Simulation summary

At the TPSS level, W on the Zr site in A15 Zr$_{3}$Sn (1/24 substitution) shows a N(E) within ~0.4 eV of E$_{F}$ of 1.244 states/eV per atom.